Calculated properties

## WBO3 [R-3c, no. 167], temperature: 300, mass of: W, mass: 52.0
Boltzmann equation in r²SCAN+U, with W's mass set to 52 results
mean relative phonon linewidth at 300 K (BTE, r2SCAN+U, one element's mass changed): 0.51 %
interband tunnelling share of the lattice thermal conductivity at 300 K (Boltzmann equation, r²SCAN+U, modified mass for one element): 1.05 %
four-phonon scattering fraction for heat-carrying phonons at 300 K (BTE, r2SCAN+U, one element's mass changed): 4.9 %
phonon mean free path at 50% cumulative lattice thermal conductivity at 300 K (BTE, r2SCAN+U, one element's mass changed): 70.9 nm

## Mg3NiO4 [Pm-3m, no. 221], temperature: 300, grain: 20, mass of: Mg, mass: 61.0
Boltzmann equation in r²SCAN+U, with Mg's mass set to 61 results
mean relative phonon linewidth at 300 K (BTE, r2SCAN+U, one element's mass changed): 1.72 %
interband tunnelling share of the lattice thermal conductivity at 300 K (Boltzmann equation, r²SCAN+U, modified mass for one element): 1.59 %
four-phonon scattering fraction for heat-carrying phonons at 300 K (BTE, r2SCAN+U, one element's mass changed): 5.8 %
phonon mean free path at 50% cumulative lattice thermal conductivity at 300 K (BTE, r2SCAN+U, one element's mass changed): 228.1 nm

## MoO(OH) [Pmn21], temperature: 300, mass of: H, mass: 16.0
Boltzmann equation in r²SCAN+U, with H's mass set to 16 results
mean relative phonon linewidth at 300 K (BTE, r2SCAN+U, one element's mass changed): 1.03 %
interband tunnelling share of the lattice thermal conductivity at 300 K (Boltzmann equation, r²SCAN+U, modified mass for one element): 0.67 %
four-phonon scattering fraction for heat-carrying phonons at 300 K (BTE, r2SCAN+U, one element's mass changed): 5.8 %
phonon mean free path at 50% cumulative lattice thermal conductivity at 300 K (BTE, r2SCAN+U, one element's mass changed): 65.9 nm

## Pb2MoO4 [P21/c], temperature: 300, mass of: Pb, mass: 69.0
Boltzmann equation in r²SCAN+U, with Pb's mass set to 69 results
mean relative phonon linewidth at 300 K (BTE, r2SCAN+U, one element's mass changed): 2.64 %
interband tunnelling share of the lattice thermal conductivity at 300 K (Boltzmann equation, r²SCAN+U, modified mass for one element): 8.35 %
four-phonon scattering fraction for heat-carrying phonons at 300 K (BTE, r2SCAN+U, one element's mass changed): 13.4 %
phonon mean free path at 50% cumulative lattice thermal conductivity at 300 K (BTE, r2SCAN+U, one element's mass changed): 57.9 nm

## NiGe(BO3)2 [R-3, no. 148], temperature: 300, mass of: Ge, mass: 118.7
Boltzmann equation in r²SCAN+U, with Ge's mass set to 118.7 results
mean relative phonon linewidth at 300 K (BTE, r2SCAN+U, one element's mass changed): 0.86 %
interband tunnelling share of the lattice thermal conductivity at 300 K (Boltzmann equation, r²SCAN+U, modified mass for one element): 1.11 %
four-phonon scattering fraction for heat-carrying phonons at 300 K (BTE, r2SCAN+U, one element's mass changed): 2.6 %
phonon mean free path at 50% cumulative lattice thermal conductivity at 300 K (BTE, r2SCAN+U, one element's mass changed): 74.0 nm

## AlCr(BO3)2 [R-3], temperature: 300, grain: 20, mass of: Al, mass: 52.0
Boltzmann equation in r²SCAN+U, with Al's mass set to 52 results
mean relative phonon linewidth at 300 K (BTE, r2SCAN+U, one element's mass changed): 0.64 %
interband tunnelling share of the lattice thermal conductivity at 300 K (Boltzmann equation, r²SCAN+U, modified mass for one element): 0.82 %
four-phonon scattering fraction for heat-carrying phonons at 300 K (BTE, r2SCAN+U, one element's mass changed): 2.2 %
phonon mean free path at 50% cumulative lattice thermal conductivity at 300 K (BTE, r2SCAN+U, one element's mass changed): 66.9 nm

## AlMo(BO3)2 [R-3, no. 148], temperature: 300, mass of: Al, mass: 96.0
Boltzmann equation in r²SCAN+U, with Al's mass set to 96 results
mean relative phonon linewidth at 300 K (BTE, r2SCAN+U, one element's mass changed): 0.73 %
interband tunnelling share of the lattice thermal conductivity at 300 K (Boltzmann equation, r²SCAN+U, modified mass for one element): 0.97 %
four-phonon scattering fraction for heat-carrying phonons at 300 K (BTE, r2SCAN+U, one element's mass changed): 2.1 %
phonon mean free path at 50% cumulative lattice thermal conductivity at 300 K (BTE, r2SCAN+U, one element's mass changed): 94.8 nm

## Mg2VO3 [Fddd, no. 70], temperature: 300, grain: 20, mass of: V, mass: 24.3
Boltzmann equation in r²SCAN+U, with V's mass set to 24.3 results
mean relative phonon linewidth at 300 K (BTE, r2SCAN+U, one element's mass changed): 0.54 %
four-phonon scattering fraction for heat-carrying phonons at 300 K (BTE, r2SCAN+U, one element's mass changed): 6.8 %
phonon mean free path at 50% cumulative lattice thermal conductivity at 300 K (BTE, r2SCAN+U, one element's mass changed): 49.3 nm

## Ca2CuNi2V3O12 [P2_1/c, no. 14], temperature: 300, mass of: Cu, mass: 107.9
Boltzmann equation in r²SCAN+U, with Cu's mass set to 107.9 results
mean relative phonon linewidth at 300 K (BTE, r2SCAN+U, one element's mass changed): 2.70 %
interband tunnelling share of the lattice thermal conductivity at 300 K (Boltzmann equation, r²SCAN+U, modified mass for one element): 37.00 %
four-phonon scattering fraction for heat-carrying phonons at 300 K (BTE, r2SCAN+U, one element's mass changed): 12.0 %
phonon mean free path at 50% cumulative lattice thermal conductivity at 300 K (BTE, r2SCAN+U, one element's mass changed): 13.6 nm